near-interface Si dangling bond (back bonds: 2 Si, 1 O) in HfSiO₄ on Si(001), 0.7 Å into the Si from interface 1, the upper (001) face of Si against HfSiO4, total charge 0, reaction: among the atoms of Si• + HCl, a step that breaks O-Hf and O-H and forms Si-H and Si-Cl by DFT-r2SCAN (remark: one path at one site in one model; the start was held apart, and is no minimum; not checked against measurements) → energy of the reaction-path starting point relative to the neutral dangling bond and HCl at infinite separation 0.64 eV
yttrium in place of an ruthenium atom in amorphous Ru₅₀Zr₅₀, averaged over sites by DFT-r2SCAN (remark: a learned potential made the glass) → Bader effective charge of Y, positive for electron loss 1.21 e, Bader atomic volume of Y 15.8 Å^3, on-site magnetic moment of Y 0 μ_B, nearest-neighbor distance of Y 2.67 Å
amorphous In-Ga-Zn oxide (In:Ga:Zn = 1:3:6), O atom (bonded to 1 Ga and 3 Zn at 1.87 to 2.03 Å), defect-free, quenched sample 8 by DFT-r2SCAN (remark: such values missed their lab check; a learned potential made the glass) → ¹⁷O quadrupole coupling C_Q (eQV_zz/h) -2.10 MHz, EFG asymmetry parameter η 0.47
Nb on W's site in amorphous W64B20N16, mean over sites by RPBE on r2SCAN geometries (remark: not checked against measurements; a learned potential made the glass; sites were chosen for an easy hop of the host's atom) → binding energy with an adjacent tungsten vacancy, positive when binding is favorable 0.43 eV, ΔE‡ for the hop into a neighboring W vacancy 0.47 eV, vacancy-hop activation energy relative to W self-diffusion (migration barrier difference minus binding energy) -0.72 eV
polar Pca2₁ phase of HfO₂ with 12.5 cat.% Al and compensating vacancies on 3.12% of O sites, ε_xx = ε_yy = -2% referred to the polar phase's (111) plane, this phase's own lowest-energy orientation, one SQS realization, Hf₂₈Al₄O₆₂ by HSE06 on r2SCAN+rVV10 geometries (remark: not checked against measurements; a more distorted form of the stress-free polar phase is lower) → highest occupied energy level vs. that of the ferroelectric Pca2_1 film, aligned on the anions 0.00 eV, conduction band minimum relative to that of the polar Pca21 film (aligned at the anions) 0.00 eV
O on N's site with added H near the interface of Al2SiO5 on GaN(0001), 4.1 Å into the GaN from interface 1, the Ga face, (0001), of GaN against Al2SiO5 by DFT-HSE06 (remark: one site in one model; not checked against measurements) → energy released on binding a free H atom, with the defect in charge state +1 both before and after -0.35 eV, binding energy relative to an isolated H atom with the Fermi level at the conduction band minimum of GaN (positive = bound) 1.58 eV
single Pd-for-Nb substitution 1.2 Å under the terminating Si plane of NbSi₂(101̄2) by r2SCAN+rVV10 on rescaled rev-vdW-DF2 geometries (remark: the same calculation in rev-vdW-DF2 missed its lab check on pure metals) → reaction energy ΔE for host + Pd(s) → Pd-substituted host + Nb(s) 0.67 eV, segregation energy E_seg with respect to the same type of site at a depth of 4.1 Å (negative if this site is favoured) -1.31 eV
H/Ir(211) (EtCp precoverage 2.2 nm⁻²), cell cross-section 1.82 nm^2 by rev-vdW-DF2 → adsorbate net charge from Bader charge analysis -0.15 e, ΔΦ (after minus before adsorption) 0.03 eV, highest unscaled harmonic adsorbate frequency ω_max 2059 cm^-1
amorphous In-Ga-O with In:Ga = 1:5, O atom (bonded to 3 Ga; 3.06 Å from the defect) at interstitial H (charge +1; as a hydroxyl; nearest metals Ga at 2.3 Å, Ga at 2.5 Å, In at 2.8 Å, Ga at 2.8 Å and In at 3.3 Å) by DFT-r2SCAN (remark: such values missed their lab check; a learned potential made the glass; includes a lasting rearrangement of the glass) → ¹⁷O quadrupole coupling C_Q (eQV_zz/h) 4.84 MHz, EFG asymmetry parameter η 0.70
ordered Mg₀.₂₅Zn₀.₇₅Se (P4̄3m), Be(Mg), atomically ordered alloy, each species in equilibrium with its pure elemental phase by r2SCAN with HSE06 band edges (remark: not checked against measurements) → ΔH_f (E_F = E_VBM + E_g/2) 1.16 eV, defect charge state q (E_F at midgap) 0.00 e
gas-phase ligand-exchange TS for MoI₄ + SiH(CH₃)₃ → MoHI₃ + SiI(CH₃)₃, on the triplet surface by ωB97X-D3(BJ) → forming Si–I bond length 2.87 Å, Mayer's bond order for the nascent silicon-iodine bond 0.44
amorphous In-Ga-Zn oxide (In:Ga:Zn = 3:1:2), In atom (bonded to 6 O; to 5 O without the defect; 3.99 Å from the defect) at an O vacancy holding two H (charge 0; as two H on metals; the missing O was bonded to 4 In; nearest metals In at 2.1 Å, In at 2.2 Å, In at 2.5 Å, In at 2.5 Å and Ga at 3.6 Å) by DFT-r2SCAN (remark: such values missed their lab check, which had only other elements; a learned potential made the glass) → ¹¹⁵In quadrupolar coupling constant C_Q -374 MHz, EFG asymmetry parameter η 0.39
rutile germania (P4₂/mnm), Sc(Ge) by r2SCAN with HSE06 band edges + a polaron self-interaction correction (remark: such peaks were too low in GaN; this method missed its lab check on levels) → vertical emission energy for radiative electron capture by the 0 state 2.04 eV
reaction Hf(CH3O)(MeCp)2(NH)* → Hf(CH3OH)(MeCp)2N* on Hf/N-terminated HfN(100) by harmonic transition-state theory on RPBE//rev-vdW-DF2 → log10(k_f/s⁻¹) at 200 °C -5.5, log10(k_f/s⁻¹) at 300 °C -2.3, log10(k_f/s⁻¹) at 400 °C 0.0, log10 of the reverse rate coefficient in s⁻¹ at 300 °C 12.6
one Si atom on free-standing graphene with a four-atom hole (one C and its three neighbours) by HSE06-D3(BJ) on r2SCAN+rVV10 geometries (remark: r2SCAN+rVV10 missed the one such barrier measured; bonds of the sheet break open; partly strain, at r2SCAN+rVV10's lattice constant) → E(TS) − E(sheet) − E(free atom) for passage through the sheet -3.74 eV, penetration TS energy referenced to an adatom on the defect-free sheet -3.21 eV
platinum dialuminide (PtAl₂) (Fm3̄m), CaF2-type, under pure shear stress on (111) along [112̄] by DFT-r2SCAN (remark: past the first instability in r2SCAN) → lowest phonon frequency at 17.5% shear strain (small-supercell wavevectors, translational modes excluded, negative if imaginary) -0.69 THz, lowest phonon frequency at 21% shear strain (small-supercell wavevectors, translational modes excluded, negative if imaginary) -1.43 THz, lowest phonon frequency at 31.5% shear strain (small-supercell wavevectors, translational modes excluded, negative if imaginary) -2.03 THz
2H-WSe2 (P63/mmc) with V on 12.5% of the W sites (2.0×10²¹ cm⁻³), bulk layered crystal, periodic array of neutral dopants, at the undoped r2SCAN+rVV10 lattice, no spin-orbit coupling by HSE06 on r2SCAN+rVV10 geometries (remark: not checked against measurements; the valence band edge is ill-defined) → calculated minority-spin in-gap impurity band centroid above the valence band edge 0.27 eV, calculated minority-spin in-gap impurity band minimum (energy above the VBM) 0.17 eV, calculated height of the minority-spin in-gap dopant band top above the VB edge 0.69 eV, percentage occupancy of the spin-down (minority) impurity band in the gap 0.0 %, V contribution to the minority-spin impurity band in the band gap 18 %, contribution of the atoms neighboring V to the minority-spin in-gap impurity band 16 %
reaction Ru(cymene)(tmm)* → Ru(cyclo[C(C(CH3)2)CHCHC(CH3)CHCH])(tmm)* + H* on Ru(0001) precovered with 7.5 O per nm², 1.59 nm² cell, cymene: p-cymene, tmm: trimethylenemethane by rev-vdW-DF2 (remark: the barrier may be too high, as the path starts above the reactants' lowest state) → C-H separation at the saddle point for the dissociating bond 1.82 Å, magnitude of the imaginary frequency at the transition state in the rigid-slab approximation 325 cm^-1, total net Bader charge of the adsorbed species in the TS geometry 0.20 e, ZPE correction to the forward barrier -0.22 eV
beta-gallium(III) oxide, Pb(Ga), charge 0, spin 1/2, on the Ga site with 6 O at a mean 2.00 Å, about Cs symmetry, nucleus: Ga with 6 O at 1.92 to 2.10 Å, 5.49 Å from the atom with the most spin, mean of 2 alike by DD-PBE0 on HSE06 geometries (remark: this charge is never the stable one) → ⁶⁹Ga nuclear quadrupole coupling eQV_zz/h 13.0 MHz, N↑ − N↓ in the atom's Voronoi cell 0.001 electrons
a free-standing (-111) film of 6 cation layers cut from monoclinic (P21/c) HfO2, with 2 H2O taken up on each face, doped with 1 Ti for Hf per 44 Å² cell, dopants in the second cation layer by r2SCAN+rVV10 (remark: this method missed its lab check) → E_seg (vs. middle of the film, negative = favorable) -0.017 eV per Ti
copper (Cu) (Fm3̄m), solute element Bi at the (100)-oriented free surface, (9 1̄ 1) vicinal slab, no reconstruction, steps ∥ [011], terraces 11.4 Å across, 1 step-bound Bi adatom/7.6 Å of step by DFT-PBEsol → z − z(unrelaxed step edge) 0.28 Å, Δx from the unrelaxed step edge (+x towards the lower terrace) 2.58 Å, nearest Bi–Cu separation 2.68 Å
wurtzite GaN (P63mc), Fe on Ga's site next to P on N's site, charge 0, spin 5/2, about C3v symmetry, nucleus: Fe with 3 N at 1.95 Å and 1 P at 2.25 Å, part of the defect and with the most spin by PBEsol on HSE06 geometries (remark: transition-metal guests' couplings missed their lab check; the orbital term is left out, and may be large) → isotropic ⁵⁷Fe hyperfine coupling constant A_iso -8.83 MHz, axial component T of the ⁵⁷Fe hyperfine tensor (A∥ = a_iso + 2T) -0.46 MHz
In-Ga-Zn oxide (amorphous, 5:1:6 metal atomic ratio), In atom (with a share of the trapped electrons; neighbours O at 2.10, 2.14 and 2.30 Å; nearest metal Zn at 2.93 Å; 1.77 Å from the defect) at an O vacancy (charge 0; the missing O was bonded to 1 In and 3 Zn; nearest metals In at 1.8 Å, Zn at 1.9 Å, Zn at 2.1 Å, Zn at 2.7 Å and Zn at 3.7 Å) by HSE06 on r2SCAN geometries (remark: such values missed their lab check, which had only other elements; a learned potential made the glass; the sign means little, as η is near 1) → ¹¹⁵In quadrupolar coupling constant C_Q -326 MHz, EFG asymmetry parameter η 0.91
ZrSiO4 (I41/amd), F on O's site next to a vacancy of Zr, charge 0, spin 1/2, about C1 symmetry, nucleus: O with 1 Si at 1.63 Å and 2 Zr at 2.13 to 2.29 Å, 2.84 Å from the atom with the most spin by DD-PBE0 on HSE06 geometries (remark: this charge is never the stable one) → isotropic ¹⁷O hyperfine constant A_iso -4.07 MHz, anisotropic part b of the ¹⁷O hyperfine interaction (A∥ = a_iso + 2b) -3.83 MHz, N↑ − N↓ in the atom's Voronoi cell 0.019 electrons